Crystal & Space group & Method & E_form [eV per atom] \\
\hline
Zr10Al3P3 & P-62m & SevenNet-0 (machine-learned potential) & -0.75 \\